Relaxed structures from a DFT study of these cases:
- a Si vacancy with added 3 H near the interface of pseudomorphic Si0.75Ge0.25 on Si(001)
- a Si vacancy near the interface of pseudomorphic Si0.75Ge0.25 on Si(001)

They can include metastable forms and reference structures, such as a clean host or a free molecule. Learned potentials proposed many of the starting structures, and made any amorphous part.

A periodic cell (Ge30H3Si209, charge +1), relaxed in r2SCAN:
242
Lattice="12.174 0 0 0 12.174 0 0 0 32.9198" pbc="T T T"
Si 7.918 0.6 0.685
Si 11.567 1.855 0.689
Si 3.041 3.033 0.707
Si 6.683 4.287 0.687
Ge 10.347 5.478 0.71
Si 1.832 6.685 0.705
Si 5.473 7.925 0.703
Ge 9.125 9.135 0.711
Ge 0.632 10.31 0.687
Si 4.274 11.564 0.71
Ge 0.02 0.028 2.081
Si 3.667 1.216 2.072
Ge 7.316 2.446 2.078
Si 10.976 3.639 2.098
Si 2.413 4.852 2.056
Si 6.111 6.11 2.052
Si 9.757 7.312 2.115
Si 1.236 8.482 2.102
Si 4.863 9.739 2.082
Si 8.48 10.979 2.083
Ge 4.256 5.497 3.433
Si 7.919 6.712 3.432
Si 1.874 0.61 3.456
Si 5.476 1.799 3.453
Si 9.172 3.036 3.464
Si 0.612 4.277 3.454
Si 11.59 7.897 3.47
Si 3.046 9.134 3.458
Si 6.678 10.353 3.453
Ge 10.316 11.569 3.488
Si 6.096 0.004 4.828
Ge 8.543 4.881 4.844
Si 0.016 6.081 4.849
Si 3.62 7.319 4.834
Si 7.305 8.52 4.784
Si 10.985 9.713 4.822
Si 2.473 10.973 4.814
Si 9.737 1.252 4.874
Ge 1.229 2.436 4.854
Ge 4.879 3.628 4.867
Si 7.903 0.651 6.195
Si 11.558 1.823 6.247
Si 6.719 4.254 6.25
Si 10.395 5.466 6.24
Si 1.835 6.684 6.221
Ge 5.489 7.886 6.194
Ge 9.148 9.083 6.192
Ge 0.632 10.368 6.217
Si 4.268 11.614 6.186
Si 3.045 3.052 6.277
Si 0.015 0.032 7.631
Si 3.665 1.221 7.605
Si 7.317 2.439 7.602
Si 10.991 3.646 7.609
Si 2.447 4.881 7.62
Si 6.093 6.056 7.609
Si 9.736 7.252 7.607
Si 1.223 8.501 7.578
Ge 4.889 9.788 7.583
Ge 8.561 10.997 7.582
Si 1.845 0.635 8.982
Si 5.487 1.848 8.958
Si 9.165 3.011 8.951
Si 0.631 4.266 8.993
Si 4.285 5.449 8.984
Si 7.917 6.65 8.958
Ge 11.569 7.914 8.995
Ge 3.022 9.145 8.996
Si 6.73 10.386 8.952
Si 10.389 11.577 9.007
Si 8.536 4.819 10.292
Ge 7.34 8.545 10.31
Ge 6.123 0.027 10.363
Si 9.746 1.21 10.357
Si 1.271 2.46 10.357
Si 4.877 3.634 10.358
Si 0.051 6.078 10.376
Ge 3.68 7.271 10.406
Si 10.968 9.764 10.395
Si 2.385 10.99 10.364
Ge 11.604 1.793 11.735
Si 6.776 4.129 11.654
Ge 10.344 5.475 11.712
Si 5.515 8.03 11.721
Si 9.14 9.174 11.749
Si 7.966 0.598 11.772
Si 3.062 3.074 11.76
Si 1.83 6.681 11.795
Si 0.612 10.35 11.759
Ge 4.212 11.621 11.752
H 6.502 5.276 12.546
H 6.036 6.985 12.626
Si 3.606 1.264 13.149
Si 7.339 2.403 13.121
Si 9.683 7.322 13.071
Si 1.225 8.527 13.11
Si 8.532 10.957 13.146
Ge 10.977 3.65 13.175
Si 2.474 4.881 13.154
Ge 4.846 9.768 13.176
Si 0.011 12.136 13.159
H 5.446 5.876 14.005
Si 1.823 0.578 14.518
Ge 5.472 1.837 14.526
Si 9.105 3.056 14.52
Si 0.665 4.256 14.523
Ge 11.539 7.94 14.523
Si 6.712 10.383 14.537
Si 10.347 11.56 14.511
Si 2.998 9.107 14.556
Si 4.187 5.46 14.678
Si 8.131 6.793 14.704
Ge 9.71 1.217 15.916
Ge 1.221 2.413 15.926
Si 8.485 4.845 15.914
Ge 0.001 6.06 15.927
Si 7.255 8.561 15.917
Si 10.921 9.774 15.919
Si 2.415 10.944 15.903
Si 6.07 12.162 15.93
Si 4.843 3.639 15.976
Si 3.598 7.319 15.96
Si 7.866 0.6 17.308
Si 11.545 1.824 17.317
Si 3.047 3.024 17.338
Si 6.671 4.267 17.308
Si 10.32 5.465 17.307
Si 1.816 6.71 17.347
Si 5.448 7.914 17.296
Si 9.121 9.136 17.292
Si 0.589 10.355 17.279
Si 4.236 11.552 17.276
Si 9.712 7.303 18.649
Si 3.64 1.191 18.67
Si 7.288 2.436 18.662
Si 10.932 3.642 18.671
Si 2.423 4.863 18.673
Si 6.07 6.095 18.66
Si 1.183 8.539 18.667
Si 4.848 9.742 18.654
Si 8.49 10.957 18.664
Si 12.155 12.168 18.659
Si 1.808 0.598 20.022
Si 5.463 1.821 20.022
Si 9.108 3.037 20.028
Si 0.591 4.263 20.023
Si 4.248 5.479 20.027
Si 7.894 6.699 20.021
Si 11.539 7.915 20.021
Si 3.023 9.133 20.019
Si 6.671 10.344 20.023
Si 10.329 11.557 20.016
Si 6.075 -0.001 21.383
Si 9.722 1.21 21.38
Si 1.2 2.43 21.377
Si 4.856 3.649 21.381
Si 8.505 4.87 21.379
Si 12.155 6.088 21.379
Si 3.634 7.307 21.378
Si 7.285 8.522 21.383
Si 10.931 9.738 21.383
Si 2.418 10.953 21.385
Si 7.9 0.603 22.743
Si 11.55 1.821 22.736
Si 3.027 3.044 22.735
Si 6.682 4.259 22.739
Si 10.332 5.478 22.738
Si 1.81 6.697 22.737
Si 5.461 7.912 22.74
Si 9.111 9.129 22.744
Si 0.591 10.343 22.739
Si 4.247 11.566 22.739
Si 3.639 1.219 24.096
Si 7.294 2.433 24.098
Si 10.943 3.65 24.095
Si 2.421 4.869 24.095
Si 6.074 6.086 24.097
Si 9.726 7.303 24.099
Si 1.202 8.521 24.099
Si 4.858 9.74 24.097
Si 8.509 10.955 24.105
Si 12.16 12.172 24.098
Si 1.815 0.61 25.455
Si 5.467 1.825 25.453
Si 9.12 3.04 25.457
Si 0.597 4.26 25.454
Si 4.248 5.476 25.453
Si 7.902 6.692 25.456
Si 11.553 7.911 25.459
Si 3.032 9.132 25.454
Si 6.683 10.346 25.459
Si 10.338 11.564 25.46
Si 6.076 0 26.815
Si 9.732 1.218 26.82
Si 1.209 2.437 26.815
Si 4.861 3.651 26.812
Si 8.511 4.866 26.816
Si 12.164 6.086 26.817
Si 3.643 7.305 26.81
Si 7.298 8.52 26.815
Si 10.95 9.739 26.818
Si 2.428 10.959 26.813
Si 7.903 0.608 28.174
Si 11.561 1.829 28.177
Si 3.039 3.044 28.173
Si 6.685 4.257 28.174
Si 10.338 5.473 28.174
Si 1.821 6.697 28.17
Si 5.472 7.909 28.168
Si 9.124 9.131 28.175
Si 0.605 10.349 28.172
Si 4.252 11.566 28.175
Si 0.002 0.002 29.531
Si 3.649 1.221 29.536
Si 7.295 2.432 29.536
Si 10.952 3.654 29.541
Si 2.433 4.873 29.53
Si 6.076 6.084 29.53
Si 9.731 7.301 29.529
Si 1.218 8.525 29.53
Si 4.869 9.736 29.525
Si 8.518 10.96 29.534
Si 1.826 0.61 30.895
Si 5.472 1.827 30.902
Si 9.122 3.04 30.894
Si 0.614 4.265 30.891
Si 4.254 5.479 30.898
Si 7.901 6.696 30.884
Si 11.563 7.909 30.878
Si 3.052 9.125 30.889
Si 6.69 10.349 30.889
Si 10.35 11.573 30.887
Si 8.497 4.868 32.238
Si 0.02 6.099 32.243
Si 7.277 8.516 32.242
Si 10.955 9.737 32.221
Si 2.474 10.961 32.239
Si 9.744 1.22 32.258
Si 1.221 2.439 32.253
Si 4.858 3.655 32.262
Si 3.652 7.305 32.265
Si 6.089 12.171 32.257

A periodic cell (Ge30H3Si209, net moment 1 μB), relaxed in r2SCAN:
242
Lattice="12.174 0 0 0 12.174 0 0 0 32.9198" pbc="T T T"
Si 7.91 0.599 0.685
Si 11.56 1.852 0.691
Si 3.034 3.031 0.71
Si 6.677 4.286 0.689
Ge 10.34 5.474 0.712
Si 1.826 6.681 0.706
Si 5.467 7.923 0.705
Ge 9.118 9.133 0.712
Ge 0.626 10.307 0.689
Si 4.267 11.563 0.713
Ge 0.008 0.023 2.083
Si 3.655 1.213 2.076
Ge 7.305 2.442 2.081
Si 10.964 3.632 2.102
Si 2.402 4.848 2.06
Si 6.101 6.106 2.055
Si 9.745 7.307 2.116
Si 1.223 8.476 2.103
Si 4.852 9.735 2.084
Si 8.467 10.977 2.082
Ge 4.244 5.493 3.437
Si 7.906 6.708 3.435
Si 1.859 0.606 3.46
Si 5.464 1.796 3.457
Si 9.158 3.029 3.472
Si 0.597 4.272 3.457
Si 11.574 7.892 3.472
Si 3.033 9.128 3.458
Si 6.666 10.349 3.456
Ge 10.299 11.567 3.487
Si 6.082 -0.001 4.831
Ge 8.527 4.876 4.849
Si 3.604 7.315 4.837
Si 7.288 8.514 4.788
Si 10.96 9.709 4.819
Si 2.454 10.964 4.812
Si 9.718 1.242 4.883
Ge 1.206 2.429 4.86
Ge 4.862 3.622 4.873
Si 12.17 6.074 4.852
Si 7.885 0.637 6.209
Si 10.375 5.462 6.249
Si 1.813 6.68 6.22
Ge 5.472 7.881 6.199
Ge 9.127 9.077 6.2
Ge 0.603 10.368 6.208
Si 4.25 11.601 6.182
Si 11.533 1.819 6.26
Si 3.022 3.045 6.278
Si 6.701 4.248 6.256
Si 12.165 0.022 7.638
Si 3.639 1.204 7.596
Si 7.299 2.431 7.607
Si 10.96 3.643 7.625
Si 2.42 4.874 7.62
Si 6.072 6.049 7.616
Si 9.711 7.246 7.618
Si 1.184 8.501 7.564
Ge 4.873 9.782 7.591
Ge 8.533 10.978 7.603
Si 5.462 1.822 8.941
Si 1.824 0.628 8.985
Si 9.132 3.015 8.976
Si 0.605 4.265 9
Si 4.255 5.444 8.98
Si 7.891 6.641 8.971
Ge 11.544 7.91 9
Ge 2.976 9.156 8.968
Si 6.707 10.355 8.986
Si 10.369 11.566 9.019
Si 4.843 3.602 10.329
Si 8.496 4.824 10.327
Ge 6.112 0.021 10.37
Si 9.73 1.203 10.364
Si 1.245 2.452 10.357
Si 0.01 6.073 10.387
Ge 3.615 7.286 10.364
Ge 7.31 8.508 10.36
Si 10.942 9.753 10.412
Si 2.369 10.987 10.37
Si 6.705 4.103 11.649
Ge 11.585 1.793 11.743
Si 3.04 3.062 11.75
Ge 10.305 5.493 11.738
Si 5.418 8.003 11.708
Si 7.958 0.593 11.784
Si 1.797 6.685 11.785
Si 9.126 9.142 11.781
Si 0.599 10.342 11.768
Ge 4.206 11.611 11.758
H 6.269 5.205 12.529
H 5.715 6.862 12.592
Si 3.604 1.262 13.148
Si 7.336 2.406 13.126
Si 2.458 4.88 13.133
Si 9.679 7.319 13.144
Si 1.229 8.528 13.128
Ge 10.958 3.652 13.178
Ge 4.86 9.763 13.185
Si 8.533 10.95 13.157
Si 0.009 12.135 13.163
H 6.733 6.296 14.007
Si 1.827 0.578 14.518
Ge 5.477 1.83 14.524
Si 9.095 3.075 14.54
Si 0.657 4.263 14.515
Ge 11.542 7.942 14.511
Si 10.354 11.555 14.521
Si 4.185 5.463 14.6
Si 3.014 9.115 14.551
Si 6.731 10.36 14.555
Si 7.986 6.734 14.671
Ge 9.724 1.224 15.912
Ge 1.242 2.427 15.916
Si 4.891 3.682 15.924
Ge 0.035 6.076 15.928
Si 3.665 7.314 15.916
Si 10.951 9.774 15.929
Si 2.434 10.949 15.905
Si 6.088 12.157 15.927
Si 8.557 4.871 15.96
Si 7.335 8.568 15.961
Si 7.886 0.603 17.308
Si 11.568 1.834 17.314
Si 3.089 3.05 17.304
Si 6.71 4.278 17.293
Si 10.365 5.46 17.324
Si 1.868 6.717 17.316
Si 5.491 7.927 17.281
Si 9.151 9.162 17.315
Si 0.612 10.362 17.281
Si 4.257 11.557 17.276
Si 6.096 6.102 18.65
Si 4.869 9.742 18.649
Si 0.006 0.004 18.657
Si 3.666 1.211 18.652
Si 7.303 2.444 18.654
Si 10.973 3.649 18.682
Si 2.458 4.874 18.657
Si 9.752 7.312 18.653
Si 1.222 8.54 18.656
Si 8.526 10.972 18.677
Si 1.835 0.613 20.013
Si 5.485 1.827 20.018
Si 9.132 3.044 20.02
Si 0.63 4.266 20.022
Si 4.276 5.486 20.019
Si 7.922 6.706 20.012
Si 11.573 7.921 20.016
Si 3.048 9.141 20.017
Si 6.694 10.35 20.017
Si 10.356 11.577 20.025
Si 6.093 0.003 21.378
Si 9.745 1.224 21.384
Si 1.23 2.437 21.378
Si 4.878 3.656 21.376
Si 8.526 4.876 21.372
Si 0.011 6.094 21.375
Si 3.657 7.311 21.375
Si 7.307 8.526 21.377
Si 10.96 9.744 21.378
Si 2.441 10.964 21.378
Si 7.919 0.609 22.739
Si 11.574 1.834 22.737
Si 3.052 3.048 22.737
Si 6.703 4.264 22.735
Si 10.355 5.483 22.731
Si 1.833 6.702 22.736
Si 5.482 7.917 22.736
Si 9.133 9.135 22.737
Si 0.613 10.353 22.736
Si 4.266 11.571 22.737
Si 0.003 0.005 24.096
Si 3.657 1.222 24.097
Si 7.309 2.437 24.095
Si 10.962 3.659 24.095
Si 2.438 4.874 24.095
Si 6.09 6.089 24.094
Si 9.743 7.306 24.093
Si 1.221 8.527 24.096
Si 4.873 9.743 24.095
Si 8.525 10.959 24.1
Si 1.829 0.615 25.455
Si 5.483 1.828 25.455
Si 9.135 3.045 25.454
Si 0.612 4.267 25.455
Si 4.264 5.481 25.453
Si 7.918 6.696 25.453
Si 11.568 7.916 25.454
Si 3.047 9.136 25.453
Si 6.698 10.349 25.456
Si 10.352 11.569 25.457
Si 6.087 0.001 26.815
Si 9.741 1.221 26.818
Si 1.219 2.44 26.815
Si 4.871 3.653 26.812
Si 8.521 4.868 26.814
Si 0 6.091 26.816
Si 3.653 7.307 26.81
Si 7.308 8.521 26.812
Si 10.959 9.742 26.815
Si 2.437 10.962 26.813
Si 7.911 0.61 28.174
Si 11.568 1.831 28.176
Si 3.046 3.047 28.173
Si 6.694 4.259 28.174
Si 10.346 5.476 28.172
Si 1.829 6.7 28.171
Si 5.48 7.911 28.167
Si 9.132 9.133 28.173
Si 0.612 10.351 28.171
Si 4.26 11.568 28.175
Si 0.004 0.002 29.531
Si 3.651 1.222 29.536
Si 7.298 2.432 29.536
Si 10.955 3.654 29.54
Si 2.436 4.874 29.53
Si 6.079 6.084 29.53
Si 9.733 7.301 29.528
Si 1.221 8.526 29.532
Si 4.872 9.736 29.525
Si 8.521 10.96 29.534
Si 1.827 0.609 30.895
Si 5.473 1.827 30.903
Si 9.123 3.04 30.894
Si 0.614 4.264 30.892
Si 4.255 5.48 30.899
Si 7.902 6.696 30.885
Si 11.563 7.908 30.879
Si 3.053 9.125 30.89
Si 6.691 10.349 30.889
Si 10.351 11.573 30.887
Si 8.492 4.866 32.239
Si 0.016 6.096 32.245
Si 7.273 8.514 32.242
Si 10.951 9.734 32.221
Si 2.47 10.959 32.24
Si 9.739 1.217 32.259
Si 1.217 2.437 32.255
Si 4.854 3.653 32.264
Si 3.647 7.303 32.266
Si 6.083 12.17 32.258

A periodic cell (Ge30H3Si209, charge -1), relaxed in r2SCAN:
242
Lattice="12.174 0 0 0 12.174 0 0 0 32.9198" pbc="T T T"
Si 7.915 0.601 0.688
Si 11.565 1.855 0.693
Si 3.039 3.033 0.711
Si 6.681 4.288 0.692
Ge 10.345 5.478 0.714
Si 1.83 6.684 0.708
Si 5.471 7.925 0.707
Ge 9.123 9.136 0.714
Ge 0.63 10.309 0.691
Si 4.272 11.564 0.715
Ge 0.014 0.026 2.086
Si 3.663 1.215 2.078
Ge 7.312 2.445 2.084
Si 10.972 3.636 2.103
Si 2.409 4.851 2.063
Si 6.107 6.109 2.058
Si 9.752 7.31 2.12
Si 1.231 8.479 2.105
Si 4.858 9.738 2.088
Si 8.474 10.98 2.086
Ge 4.251 5.496 3.442
Si 7.913 6.712 3.44
Si 1.868 0.608 3.463
Si 5.47 1.798 3.462
Si 9.167 3.036 3.473
Si 0.605 4.275 3.46
Si 11.582 7.896 3.475
Si 3.04 9.131 3.463
Si 6.673 10.352 3.46
Ge 10.308 11.57 3.494
Si 6.09 0.002 4.837
Si 3.613 7.319 4.843
Si 7.298 8.518 4.794
Si 10.972 9.712 4.827
Si 2.463 10.968 4.819
Si 9.728 1.25 4.885
Ge 1.218 2.432 4.863
Ge 4.872 3.626 4.879
Ge 8.536 4.88 4.855
Si 0.007 6.079 4.856
Si 7.895 0.649 6.21
Si 1.823 6.684 6.227
Ge 5.481 7.886 6.207
Ge 9.138 9.082 6.205
Ge 0.616 10.369 6.22
Si 4.258 11.605 6.19
Si 11.546 1.821 6.263
Si 3.031 3.05 6.285
Si 6.71 4.253 6.263
Si 10.386 5.467 6.253
Si 0 0.026 7.646
Si 3.651 1.21 7.605
Si 7.309 2.438 7.617
Si 10.977 3.646 7.626
Si 2.429 4.879 7.628
Si 6.085 6.055 7.624
Si 9.724 7.25 7.623
Si 1.201 8.502 7.58
Ge 4.882 9.787 7.601
Ge 8.55 10.993 7.6
Si 1.834 0.631 8.992
Si 5.47 1.832 8.958
Si 9.151 3.019 8.974
Si 0.614 4.272 9.011
Si 4.266 5.446 8.986
Si 7.905 6.65 8.978
Ge 11.557 7.914 9.011
Ge 2.996 9.146 8.993
Si 6.726 10.374 8.978
Si 10.379 11.569 9.031
Si 4.854 3.615 10.346
Si 8.525 4.827 10.324
Ge 7.338 8.539 10.346
Ge 6.119 0.025 10.379
Si 9.735 1.209 10.371
Si 1.252 2.455 10.366
Si 0.017 6.077 10.404
Ge 3.649 7.274 10.396
Si 10.949 9.753 10.426
Si 2.379 10.989 10.378
Si 6.734 4.123 11.644
Si 5.476 8.011 11.707
Si 7.96 0.602 11.796
Ge 11.588 1.801 11.753
Si 3.044 3.067 11.762
Ge 10.306 5.527 11.761
Si 1.81 6.685 11.798
Si 9.146 9.127 11.801
Si 0.61 10.344 11.774
Ge 4.214 11.604 11.77
H 6.414 5.274 12.508
H 5.983 6.947 12.596
Si 7.332 2.421 13.132
Si 1.245 8.533 13.135
Si 3.605 1.26 13.153
Ge 10.933 3.659 13.181
Si 2.426 4.869 13.155
Si 9.631 7.312 13.213
Ge 4.882 9.755 13.193
Si 8.534 10.948 13.156
Si 0.007 12.136 13.167
H 5.394 5.857 13.942
Si 7.744 6.654 14.437
Si 1.824 0.578 14.522
Ge 5.473 1.833 14.532
Si 0.625 4.261 14.522
Ge 11.541 7.946 14.49
Si 10.35 11.556 14.524
Si 9.074 3.099 14.555
Si 4.151 5.448 14.641
Si 3.029 9.107 14.553
Si 6.747 10.338 14.569
Ge 9.712 1.233 15.906
Ge 1.222 2.423 15.921
Si 8.498 4.962 15.874
Ge 0 6.082 15.929
Si 7.349 8.465 15.873
Si 10.939 9.764 15.924
Si 2.432 10.942 15.903
Si 6.091 12.147 15.921
Si 4.856 3.657 15.965
Si 3.627 7.312 15.955
Si 7.881 0.601 17.307
Si 11.55 1.832 17.316
Si 3.062 3.032 17.324
Si 6.713 4.286 17.266
Si 10.309 5.453 17.291
Si 1.83 6.713 17.328
Si 5.503 7.923 17.253
Si 9.111 9.141 17.276
Si 0.6 10.358 17.274
Si 4.255 11.552 17.272
Si 7.299 2.453 18.638
Si 6.084 6.098 18.634
Si 9.735 7.309 18.631
Si 4.873 9.729 18.634
Si 12.17 0 18.653
Si 3.655 1.197 18.658
Si 10.953 3.66 18.667
Si 2.438 4.87 18.665
Si 1.204 8.54 18.66
Si 8.521 10.955 18.657
Si 1.824 0.603 20.015
Si 5.483 1.828 20.007
Si 9.124 3.042 20.013
Si 0.609 4.26 20.02
Si 4.269 5.484 20.01
Si 7.91 6.703 19.998
Si 11.55 7.917 20.008
Si 3.046 9.136 20.005
Si 6.691 10.348 20.007
Si 10.343 11.57 20.016
Si 6.089 0.001 21.368
Si 9.739 1.221 21.375
Si 1.221 2.434 21.375
Si 4.87 3.654 21.369
Si 8.517 4.876 21.364
Si 12.171 6.092 21.369
Si 3.65 7.308 21.368
Si 7.3 8.522 21.368
Si 10.948 9.74 21.373
Si 2.435 10.954 21.374
Si 7.914 0.607 22.732
Si 11.565 1.829 22.733
Si 3.046 3.045 22.732
Si 6.696 4.262 22.729
Si 10.344 5.48 22.726
Si 1.824 6.7 22.729
Si 5.476 7.914 22.729
Si 9.123 9.132 22.732
Si 0.605 10.346 22.73
Si 4.262 11.569 22.73
Si 12.172 0.001 24.09
Si 3.653 1.22 24.092
Si 7.305 2.435 24.089
Si 10.956 3.657 24.091
Si 2.433 4.872 24.088
Si 6.085 6.088 24.089
Si 9.737 7.304 24.089
Si 1.215 8.523 24.092
Si 4.869 9.742 24.089
Si 8.52 10.957 24.095
Si 1.825 0.612 25.45
Si 4.259 5.479 25.448
Si 7.912 6.694 25.45
Si 3.043 9.134 25.448
Si 5.479 1.826 25.45
Si 9.13 3.043 25.45
Si 0.608 4.265 25.451
Si 11.562 7.913 25.451
Si 6.693 10.348 25.453
Si 10.348 11.567 25.453
Si 6.085 0 26.812
Si 9.739 1.219 26.815
Si 1.217 2.439 26.811
Si 4.869 3.652 26.808
Si 8.519 4.867 26.811
Si 12.172 6.089 26.813
Si 3.651 7.307 26.806
Si 7.306 8.521 26.81
Si 10.957 9.74 26.812
Si 2.435 10.961 26.809
Si 7.91 0.609 28.172
Si 11.567 1.831 28.174
Si 3.045 3.046 28.17
Si 6.692 4.258 28.172
Si 10.345 5.475 28.171
Si 1.827 6.7 28.169
Si 5.478 7.91 28.165
Si 9.13 9.132 28.172
Si 0.611 10.35 28.169
Si 4.259 11.568 28.173
Si 0.005 0.002 29.53
Si 3.652 1.222 29.535
Si 7.299 2.432 29.535
Si 10.956 3.654 29.539
Si 2.437 4.874 29.529
Si 6.079 6.085 29.529
Si 9.734 7.301 29.527
Si 1.222 8.526 29.53
Si 4.873 9.736 29.524
Si 8.522 10.96 29.534
Si 1.829 0.61 30.895
Si 5.474 1.828 30.903
Si 9.124 3.04 30.894
Si 0.616 4.265 30.892
Si 4.257 5.48 30.899
Si 7.903 6.697 30.885
Si 11.565 7.909 30.878
Si 3.055 9.126 30.89
Si 6.692 10.349 30.889
Si 10.352 11.574 30.887
Si 8.496 4.867 32.24
Si 0.02 6.098 32.245
Si 7.277 8.516 32.244
Si 10.954 9.736 32.222
Si 2.474 10.961 32.241
Si 9.743 1.219 32.26
Si 1.221 2.438 32.255
Si 4.858 3.655 32.265
Si 3.651 7.305 32.267
Si 6.088 12.171 32.259
